We ran r2SCAN on ScRhCuSi2 [I-4m2] and found that its 300 K lattice-scattering resistivity in the basal plane is 31.32 micro-ohm cm, its phonon contribution to the c-axis resistivity at room temperature is 15.76 micro-ohm cm, its electron-phonon coupling constant λ is 0.451 and its electron MFP at room temperature is 4.887 nm.
We ran r2SCAN on Y2HfN3 [I4/mmm] and found that its 300 K lattice-scattering resistivity in the basal plane is 18.44 micro-ohm cm, its phonon contribution to the c-axis resistivity at room temperature is 16.85 micro-ohm cm, its electron-phonon coupling constant λ is 0.439 and its electron MFP at room temperature is 9.512 nm.